DFT results

We ran r2SCAN+U on Ag2TiF7 [P21, No. 4] and found that its magnetic moment per atom is 0.00 Bohr magnetons per atom.

We ran r²SCAN on MgFeVO5 [C2/c, No. 15] and found that its magnetic moment per atom is 0.00 Bohr magnetons per atom.

When LiOCN [R3m] is calculated with r2SCAN+rVV10, the magnetic moment per atom is 0.00 Bohr magnetons per atom.

We ran HSEsol on BaIn2Te4 [Cccm, No. 66] and found that its magnetic moment per atom is 0.00 Bohr magnetons per atom.

We ran PBE on KTlTe2 [I4/mcm, No. 140] and found that its magnetic moment per atom is 0.00 Bohr magnetons per atom.

We ran r2SCAN+rVV10 on sulfuric anhydride [P31, No. 144] and found that its magnetic moment per atom is 0.00 Bohr magnetons per atom.

We ran PBEsol on Zr3Al3C5 [P-6m2, No. 187] and found that its magnetic moment per atom is 0.00 Bohr magnetons per atom.

We ran PBE0 on CaBeH4 [I41/a, No. 88] and found that its magnetic moment per atom is 0.00 Bohr magnetons per atom.